We ran rev-vdW-DF2 on Ru(Me-amd)2(CO)2 adsorbed on Ru(0001) precovered with 15.7 Zn per nm² (1.59 nm² cell, Me-amd: N,N'-dimethylacetamidinate) (remark: this method missed its lab check on clean surfaces; the clean surface was searched harder than the layer; it binds differently on the clean surface) and found that its ΔE_ads relative to the clean surface (positive = weaker adsorption) is 4.13 eV.

We ran rev-vdW-DF2//r²SCAN+rVV10 on Si2H6 on the clean bixbyite In2O3(111) surface (molecularly adsorbed at 0.56 per nm²) (remark: not checked against measurements; at best metastable, as a reacted form is lower in r2SCAN+rVV10) and found that its ΔE_ads (negative means binding) is -0.56 eV.

We ran HSE06+D3(BJ) on an O dangling bond (backed by two Al) near the interface of amorphous Al2O3 on monolayer MoS2 (2.1 Å into the amorphous Al2O3 from interface 2, total charge 0, reaction: O-H → bare O + H on a nearby anion) (remark: one path at one site in one model; not checked against measurements) and found that its energy of the initial state relative to the neutral passivated site alone is 0.04 eV, its energy of the transition state relative to the neutral passivated site alone is 1.48 eV and its energy of the final state relative to the neutral passivated site alone is 1.05 eV.

We ran r²SCAN on HSE06 geometries on Rh_Ti in rutile (TiO2) (charge 0, spin 1/2, about C2h symmetry, nucleus: Ti with 6 O at 1.92 to 1.99 Å, 3.58 Å from the atom with the most spin, mean of 4 alike) (remark: hardly checked against measurements for such a metal; in a test radical the isotropic part was over 25% off the all-electron value) and found that its A_iso(⁴⁷Ti) is 0.93 MHz and its axial component of the ⁴⁷Ti hyperfine tensor, (A∥ − a_iso)/2 is -0.07 MHz.

When the S_O-Na_i complex in α-quartz SiO2 (charge 0, spin 1/2, about C1 symmetry, nucleus: O with 2 Si at 1.61 Å, 3.63 Å from the atom with the most spin) is calculated with DFT-HSE06, the atomic p spin population ρp (PAW sphere) is 0.005 electrons.

We ran HSE06 on r²SCAN geometries on an O atom (of a hydroxyl; neighbours Zn at 2.04 Å (which has 4 O), Ga at 2.15 Å (5 O), In at 2.31 Å (5 O); H at 0.967 Å; 0.97 Å from the defect) at interstitial H (charge -1; as a hydroxyl; nearest metals Zn at 2.5 Å, Zn at 2.6 Å, Ga at 2.7 Å, In at 2.7 Å and In at 2.8 Å) in amorphous phase of In-Ga-Zn-O with 5:1:6 cation stoichiometry (remark: such values missed their lab check; a learned potential made the glass; it may ionize in a larger cell; metals trap two of the electrons, and in HSE06 such forms are almost never as stable as charge +1; includes a lasting rearrangement of the glass) and found that its ¹⁷O NMR quadrupolar coupling parameter C_Q is -6.59 MHz and its quadrupole asymmetry parameter η is 0.43.

We ran DFT-PBEsol on tetragonal P42/nmc Hf0.5Zr0.5O2 with Tb substituting 6.25% of the cation sites and charge-compensating vacancies on 1.56% of the O sites (stress-free, Hf15Zr15Tb2O63 SQS supercell, one configuration) (remark: not checked against measurements) and found that its average high-frequency dielectric constant ε∞ is 5.33.

When an excess Au atom in non-crystalline Si3N4 (net charge 0, mean of per-cell minimum-energy sites) is calculated with PBEsol on r²SCAN geometries (remark: not checked against measurements; a learned potential made the glass; the guest binds to a flaw of the glass in some cells), the incorporation energy with respect to bulk Au is 2.28 eV and the solution energy relative to an isolated Au atom is -1.45 eV.

When Ga at the Σ13 (431)[-111] symmetric tilt grain boundary in bcc Mo (substituting for Mo 2.9 Å from the boundary plane, one solute atom per 1.01 nm²) is calculated with DFT-r2SCAN (remark: this method missed its lab check), the solute segregation energy, referenced to a substitutional site in bulk Mo (negative values favour segregation) is -0.05 eV.

We ran PBEsol ΔSCF on r²SCAN+rVV10 geometries on a C atom (bonded to H and 2 C, and to W of the surface; C-C 1.50 to 1.52 Å, C-surface W 2.24 Å; one of 2 alike) of intact adsorbed RuCp2 on bare W(110) (coverage 0.88 per nm²) (remark: not checked against measurements; partly dissociated, with a bond stretched by over 18%) and found that its vacuum-referenced C 1s binding-energy shift (work function of the adsorbate-free surface added) vs. C bonded to H, 2 C and Ru in gas-phase bis(cyclopentadienyl)ruthenium is -1.39 eV.

We ran r²SCAN on r²SCAN+rVV10 geometries on one H2 molecule in amorphous phase of MgAl2O4 (at one cell's bottleneck, in a ring of 3 Al, 1 Mg and 4 O atoms, centred 1.68 Å from the nearest atom of the undisturbed glass, closest contact H to Al 1.89 Å) (remark: not checked against measurements; a learned potential made the glass) and found that its ETS − E_gas for permeation (TS: highest point of the easiest path through the glass, gas: free-gas reference state) is 2.07 eV and its energy barrier for diffusion along the easiest path through the glass (highest point minus lowest-energy site) is 1.66 eV.

We ran LAK on r²SCAN geometries on an O atom (bonded to 2 In and 1 Ga; to 3 In and 1 Ga without the defect; 3.26 Å from the defect) at an O vacancy holding one H (charge -1; as H on metal; the missing O was bonded to 1 In, 2 Ga and 1 Zn; nearest metals Ga at 1.6 Å, Ga at 1.6 Å, Zn at 2.1 Å, In at 2.1 Å and In at 3.7 Å) in amorphous phase of In-Ga-Zn-O with 2:1:1 cation stoichiometry (remark: such values missed their lab check; a learned potential made the glass; it may ionize in a larger cell; metals trap two of the electrons, and in HSE06 such forms are almost never as stable as charge +1) and found that its ¹⁷O NMR quadrupolar coupling parameter C_Q is 3.66 MHz.

When hexagonal Ti5Si3 in P63/mcm, #193 (Mn5Si3 structure, sheared on the (01-10) plane in the [2-1-10] direction, all other stresses zero) is calculated with DFT-r2SCAN (remark: run without spin, though a magnetic state lies lower at the highest stress), the shear stress (true) at 21% applied shear strain is 18.7 GPa, the shear stress (true) at 24.5% applied shear strain is 20.9 GPa, the shear stress (true) at 28% applied shear strain is 22.0 GPa and the shear stress (true) at 29.8% applied shear strain is 21.9 GPa.

We ran DFT-HSE06 on the Ti_Si-O_i complex in 4H-SiC (4H polytype, charge -1, spin 1/2, on the quasi-cubic site of Si, about Cs symmetry, nucleus: Si with 4 C at 1.87 to 1.89 Å, 5.21 Å from the atom with the most spin) (remark: this charge is never the stable one; sensitive to the k-mesh; rough, as it's sensitive to the k-mesh; the isotropic part lacks core polarization) and found that its ²⁹Si isotropic hf coupling (Axx + Ayy + Azz)/3 is -11.3 MHz and its ²⁹Si anisotropic hyperfine parameter b (with A∥ = a + 2b) is -0.63 MHz.

When Cr on Ta's site next to a vacancy of Ta in Ta in Im-3m (in the lowest form on its migration path) is calculated with DFT-r2SCAN (remark: the same calculation in PBEsol missed its lab check), the P_min, lowest principal value of the elastic dipole tensor Pij (P > 0 for expansion) is -19.0 eV, the intermediate eigenvalue of the elastic dipole tensor (positive for lattice expansion) is -18.3 eV and the largest eigenvalue of the defect force-dipole tensor (positive when the defect expands the lattice) is -18.3 eV.

When Ge-Ge bond cleavage by HF in the germanium cluster model GeH2(GeH3)-GeH3 in water (direct reaction in 1 M etchant without forming an adduct, 4 extra explicit solvent waters) is calculated with ωB97M-V/SMD//B3LYP-D4 (remark: this method missed its lab check; a structure keeps a stray imaginary mode), the electronic energy of the transition state relative to the separated reactants (Ge-F forms, Ge-Ge breaks and 4 H transfers) is 114.7 kJ/mol.